| Compound | Space group | Case | Method | Remark | Result |
|---|---|---|---|---|---|
| the reaction Mo((CH3)3CN)2Cl* → Mo((CH3)3CN)2* + Cl* on Mo(110) | - | - | r2SCAN+rVV10//rev-vdW-DF2 | this method puts whole depositions too far uphill; a ligand is bound by another atom than usual | ΔE_rxn (species adsorbed separately) -1.19 eV |
| WC | P-6m2 | Co on C's site | r2SCAN meta-GGA | not checked against measurements | Co impurity formation energy, referenced to bulk Co and diamond 6.06 eV |
| Lu-doped wurtzite GaN with Lu on 8.33% of cation sites | - | (0001)-oriented film at 0% epitaxial strain, biaxial, one Ga44Lu4N48 special quasirandom structure, uniform switching through the hexagonal layered (h-BN-type) phase | DFT (PBEsol) | not checked against measurements | polarization switching barrier 489.3 meV per formula unit; energy offset of the reversed-polarization state from the starting state, without dopant migration 0.0 meV per formula unit; spontaneous polarization Ps (half the switched charge along c) 128.5 μC/cm² |
| otherwise H-covered Si(001)-2×1, with its top layer of Ge | - | band of the twist of BH2 bonded to two Ge (mixed with the wag of H bonded to B and Ge; one mode per cell) at the reacting site after the step B2H6(g) → BH3* + BH3(g) (at the two atoms of one dimer (bare Ge and bare Ge)), cell area 2.4 nm² | DFT (PBEsol) | not checked against measurements; the product may have lower forms | infrared intensity I⊥ (per cell, field perpendicular to the surface plane) 0.0 km/mol |
| InGaZnO4 in the amorphous phase | - | O atom (bonded to 1 In, 1 Ga and 1 Zn; to 1 In, 1 Ga and 2 Zn without the defect; 2.64 Å from the defect) at an O vacancy (charge 0; the missing O was bonded to 1 In, 1 Ga and 1 Zn; nearest metals Zn at 1.6 Å, Ga at 1.9 Å, In at 1.9 Å, Ga at 2.6 Å and Ga at 3.0 Å) | r2SCAN meta-GGA | such values missed their lab check; a learned potential made the glass; the sign means little, as η is near 1 | ¹⁷O C_Q 3.29 MHz; EFG asymmetry parameter η 0.93 |
| amorphous mixed oxide of indium, gallium and zinc in the atomic proportions 1:3:6 | - | In atom (bonded to 5 O; 3.81 Å from the defect) at an O vacancy holding one H (charge -1; as H on metal; the missing O was bonded to 1 Ga and 3 Zn; nearest metals Zn at 1.4 Å, Zn at 1.4 Å, Zn at 1.6 Å, Zn at 3.4 Å and Zn at 3.4 Å) | r2SCAN meta-GGA | not checked against measurements; a learned potential made the glass; metals trap two of the electrons, and in HSE06 such forms are almost never as stable as charge +1; without the cell's charged background, about 0.2 eV higher per unit of positive charge; with the core hole its sign may differ | initial-state In 1s core-level shift (CLS) from the mean In binding energy in the defect-free film -0.25 eV; initial-state In 1s core-level shift (CLS) from the same atom's binding energy in the pristine structure 0.05 eV |
| HfSiO4 glass | - | one Ar atom, transition state, bottleneck of one cell, ring atoms: 3 Hf, 4 Si and 7 O, center to nearest atom of unperturbed glass: 1.96 Å, shortest contact: 2.47 Å for Ar–O | r2SCAN+rVV10 | a learned potential made the glass; bonds of the glass change | Bader topological charge of Ar -0.01 e; displacement of the most displaced atom of the amorphous host 0.81 Å; strain energy E_strain of the host glass 1.11 eV |
| single Co adatom on Sn-substituted Ta(110) (Sn in 1/4 of the top layer) | - | - | RPBE | the same calculation in r2SCAN+rVV10 missed its lab check on metal adatoms; functionals disagree on its spin; the added element's arrangement is assumed | energy change on adsorbing an isolated atom on the surface (negative if bound) -3.918 eV |
| adsorbed H atoms on the Ni-terminated δ-Ni2Si(100) facet (b < a < c setting) | - | surface cell area 1.05 nm² | RPBE//rev-vdW-DF2 | not checked against measurements; at best metastable in rev-vdW-DF2 | average formation energy per adsorbate at a coverage of 15.3 nm⁻², relative to gas-phase H2 0.01 eV |
| peroxide center from intrinsic hole trapping (q = +2) in amorphous indium-gallium-zinc oxide with a metal atom ratio of 2:1:2 | - | charge +2, as a peroxide ion, with O bonded to Zn at 2.03 Å, In at 2.28 Å, In at 2.40 Å, and O bonded to Zn at 2.03 Å, Zn at 2.11 Å, In at 2.14 Å | r2SCAN meta-GGA | a learned potential made the glass; the holes would rather be in the valence band | oxygen–oxygen bond length 1.532 Å; harmonic wavenumber of the highest localised defect vibration (host immobilised) 766 cm-1; mean Bader charge on those oxygen atoms -0.72 e |
| transition state of the gas-phase protolysis RhCp(CO)2 + HI → RhI(CO)2 + CpH | - | on the singlet potential energy surface | ωB97X-D3(BJ) | - | magnitude of ν_imag 1202 cm-1; Hirshfeld charge of the first reactant fragment 0.42 e |
| neutral Cu atom interacting with a neutral In atom in vacuum | - | best candidate found for the electronic ground state | scalar-relativistic r2SCAN | - | energy of the next electron configuration found above the lowest at 1.4 Å separation 0.45 eV; energy of the next electron configuration found above the lowest at 1.5 Å separation 0.07 eV; energy of the next electron configuration found above the lowest at 1.6 Å separation 0.22 eV; energy of the next electron configuration found above the lowest at 1.8 Å separation 0.64 eV; energy of the next electron configuration found above the lowest at 2 Å separation 0.94 eV |
| Si–C bond-breaking reaction of Si(OH)3-CH2SiH3 (a cluster modeling SiC or SiCO) with F⁻ in water | - | no further explicit waters, etchant at 1 mol/L, associative path | B3LYP-D4/C-PCM | this method missed its lab check; B3LYP-D4 and ωB97M-V disagree, so the saddle may be misplaced; with so few waters the separated reactants lie too high, so the etchant seems too reactive | free-energy increase ΔG at 25 °C between the two states identified by ωB97M-V as setting the barrier 122.5 kJ/mol |
| H at the coincidence boundary between Cu (111) and Ti (0001) | - | energetically preferred site, coverage of one solute per 0.66 nm², surface cells matched 4:3, misorientation 30°, Ti in-plane strains -0.6% and -0.6% | r2SCAN meta-GGA | an idealized interface, with no sites tried inside the Ti | closest H-Ti separation at the solute atom 1.84 Å; Hirshfeld magnetic moment of the H solute 0.00 Bohr magnetons; Voronoi volume VV of solute H 9.8 Å^3 |
| W_4 on bare β-Mo2N-type tetragonal W2N(001) | - | not reacted with the substrate | DFT (PBEsol) | the same calculation in r2SCAN+rVV10 missed its lab check; rests on an intact structure that is metastable against reacting with the surface; the surface is metastable, as it has a lower form | energy of the heaped or upright form less the flat-lying form 1.43 eV |
| amorphous Ga-Zn oxide (Ga:Zn = 5:1) | - | O atom (bonded to 3 Ga and 1 Zn; 3.26 Å from the defect) at interstitial H (charge -1; as H on metal; nearest metals Ga at 1.6 Å, Ga at 2.4 Å, Ga at 2.9 Å, Ga at 3.0 Å and Zn at 3.1 Å) | r2SCAN meta-GGA | such values missed their lab check; a learned potential made the glass; usually not the lowest form at this charge; the sign means little, as η is near 1 | ¹⁷O C_Q -1.24 MHz; EFG asymmetry parameter η 0.92 |
| aqueous cleavage of the Si-O bond of SiF3-OSi(CH3)3 (a cluster model of a silylated oxide or low-k film) by water (helped by H3PO4) | - | 3 added explicit waters, c(etchant) = 1 mol/L, along the associative path | LC-ωPBE-D3(BJ)/SMD//B3LYP-D4 | this method missed its lab check | ΔG(isolated reactants → Si–O cleavage TS4) at 25 °C 58.7 kJ/mol; ΔG of the product complex vs. separated reactants (25 °C) 32.6 kJ/mol |
| a C dangling bond (backed by three Si) near the interface of Al2O3 on 4H-SiC(0001) | - | 1.0 Å into the 4H-SiC from interface 2, the C face, (000-1), of 4H-SiC against Al2O3, total charge +1, reaction: C-H → bare C + H in a nearby bond | HISS | one path at one site in one model; the products have a lower arrangement; the same calculation in HSE06 missed its lab check | reverse reaction barrier 2.20 eV; energy of the final state relative to the initial state 0.61 eV |
| Si substituting for Zr in a stack of orthorhombic Hf0.5Zr0.5O2 sandwiched between TiN(111) electrodes | - | 2.1 Å from the electrode's outer plane at interface 1, at a site bonded to 6 O, 6.3×10¹³ per cm² | DFT (PBEsol) | one site in one model; the defect moves or rebonds away from this site; includes another atom's leaving its site; includes a wider rearrangement of the stack; the oxide holds a little charge at the Fermi level; only its sign was checked against measurements | change in n-type Schottky barrier height, ΔSBH_n (positive with rising EWF) 0.04 eV |
| gas-phase dissociation ZrCl3(OMe) → ZrCl3 + OCH3 | - | - | r2SCAN-D4//ωB97X-D3(BJ) | not checked against measurements | bond dissociation energy (BDE) at 0 K 4.83 eV |
| zinc-blende GeSi | F-43m | Fe on Ge's site, ordered model, neutral, 1e20 defects/cm³ | r2SCAN + T-matrix and Boltzmann transport | this method missed its lab check; the real, disordered material conducts heat much less well | mean phonon-defect scattering rate at 0.5 THz (force-constant perturbation only) 0.011 ns⁻¹; mean phonon-defect scattering rate at 1 THz (force-constant perturbation only) 0.17 ns⁻¹; mean phonon-defect scattering rate at 1.5 THz (force-constant perturbation only) 0.84 ns⁻¹; mean phonon-defect scattering rate at 2 THz (force-constant perturbation only) 2.8 ns⁻¹; mean phonon-defect scattering rate at 3 THz (force-constant perturbation only) 17 ns⁻¹; mean phonon-defect scattering rate at 4 THz (force-constant perturbation only) 30 ns⁻¹ |
| a-SiO2 surface at a coverage of 4.1 OH/nm² | - | band of the N-C stretch of CH3 bonded to N (mixed with the C-C stretch of CH3 bonded to C; the lower in wavenumber of 2 such; 2 modes per cell) at the reacting site before the step O-H* + O-Hf(NEtMe)3* → (O)2Hf(NEtMe)2* + HNEtMe (earlier: Hf(NEtMe)4 binds at O-H and loses NEtMe as HNEtMe), cell area 1.5 nm² | DFT (PBEsol) | not checked against measurements; one small patch, and a learned potential made the glass; rough, from few k-points | IR intensity per cell summed over both in-plane directions 86 km/mol |
| Cu | Fm-3m | open step along [11-2] on the (111) surface, unreconstructed, one layer high | RPBE on rescaled PBEsol geometries | the same calculation in r2SCAN+rVV10 missed its lab check | step energy per unit length relative to that of the close-packed B step (triangular microfacet), as a ratio 1.22; isolated-step energy per unit length (extrapolated from terrace widths of 5.0 to 12.6 Å) 100.7 meV/Å |
| gas-phase dissociative ionization e⁻ + SiI(NMe2)2 → SiI(NMe2)⁺ + NMe2 + 2 e⁻ | - | - | PBE0-D3(BJ)//ωB97X-D3(BJ) | not checked against measurements | minimum energy thermochemically required for the reaction at 0 K 10.15 eV |
| cleavage by aqueous HCl of the Sn–N bond in a Sn(OH)3-NHSn(OH)3 cluster modeling the oxidized surface of tin nitride | - | 3 additional explicit water molecules, 1 M preassociated etchant, incoming ligand binds to the metal first | ωB97M-V/C-PCM//B3LYP-D4 | this method missed its lab check; the metal has fewer neighbors than in many solids, so may react far more easily than its film; the metal may hold too few waters; ωB97M-V's barriers on metals are below measured ones; forms with a further bridge, which can be much lower, were left out | effective activation Gibbs energy at 25 °C (maximum rise above the lowest preceding minimum, reactants included) 53.6 kJ/mol; log10 of the per-bond transition state theory rate in s⁻¹ at 25 °C with 1 M preformed etchant complex 3.4 |
| *SiI3CH3 → *SiI2CH3 + *I on t-MoSi2(112) (tetragonal phase, Si-terminated) | - | - | harmonic transition-state theory on optB88-vdW//rev-vdW-DF2 | the same calculation in rev-vdW-DF2 missed its lab check on barriers | log10(kf/s⁻¹) at 200 °C 10.2; log10(kf/s⁻¹) at 300 °C 10.7; log10(kf/s⁻¹) at 400 °C 11.1; lg(k_rev/s⁻¹) at 300 °C, site-normalised, unit coverages -2.5; log10 γ at 300 °C, γ = reaction probability per gas-surface collision -0.1 |
| amorphous mixed oxide of indium, gallium and zinc in the atomic proportions 1:1:2 | - | Ga atom (bonded to 5 O; 3.97 Å from the defect) at an O vacancy (charge +2; the missing O was bonded to 1 In, 1 Ga and 2 Zn; nearest metals Zn at 1.7 Å, In at 2.3 Å, Ga at 2.5 Å, Zn at 3.1 Å and Zn at 3.3 Å) | LAK on r2SCAN geometries | such values missed their lab check; a learned potential made the glass; includes a lasting rearrangement of the glass | quadrupole interaction constant C_Q of the ⁷¹Ga nucleus -11.1 MHz |
| formation of the loosely bound complex HfF2(NH3)⁻ and a free F atom by DEA to HfF3(NH3) in the gas phase | - | - | PBE0-D3(BJ)//ωB97X-D3(BJ) | not checked against measurements | minimum energy thermochemically required for the reaction at 0 K 6.49 eV |
| Rh(acac)(cod) adsorbed on Rh(111) precovered with 10.2 H per nm² | - | 1.57 nm² cell, acac: acetylacetonate, cod: 1,5-cyclooctadiene | RPBE//rev-vdW-DF2 | the same calculation in rev-vdW-DF2 missed its lab check on clean surfaces | chemisorption or physisorption energy (negative if bound) 0.88 eV; adsorption energy relative to that on the clean surface (positive = destabilized) 0.38 eV |
| neutral Ir atom interacting with a neutral Bi atom in vacuum | - | lowest state found, a positive value means Bi is the positive end of the dipole | scalar-relativistic r2SCAN | - | dipole at 1.6 Å internuclear separation 0.57 D; dipole at 1.8 Å internuclear separation 0.78 D; dipole at 2 Å internuclear separation 1.13 D; dipole at 2.2 Å internuclear separation 1.42 D; dipole at 2.4 Å internuclear separation 0.55 D |
| gas-phase protolysis Ir(MeCp)(chd) + HI → Ir(chd)I + MeCpH | - | MeCpH: 1-methylcyclopentadiene, chd: 1,3-cyclohexadiene | ωB97M-V//ωB97X-D3(BJ) | this method missed its lab check on activation energies; the saddle lies below the separated products | enthalpy of activation at 298 K (singlet pathway, from separated reactants) 83.3 kJ/mol |
| Al2O3 (amorphous, bare surface) | - | surface O atom (bonded to H and 2 Al; donating an H bond to F; 0.2 Å below the adsorbate-free surface's top heavy atom) beside reacted HF (split into F (on Al) and H (on O)), adsorption density 0.90 nm⁻² | HSE06 ΔSCF on r2SCAN+rVV10 geometries | its lab check passed, but had no case like this; one small patch, and a learned potential made the glass; other products may be lower | O 1s core ionization energy (relative to the vacuum level of the surface with no adsorbate, calibrated using one experimental peak) 538.13 eV; O 1s binding energy shift relative to the substrate peak 1.31 eV |